First-principles data

Calculations on Nb on Mo's site next to O on S's site in 2H-MoS2 [P63/mmc] (2H polytype, at the measured lattice, charge -1, Cs symmetry, local vibrational mode: the highest of 4) with r²SCAN yield an isotope shift of the harmonic wavenumber (¹⁸O in place of ¹⁶O at the defect's O) of -25.5 cm-1.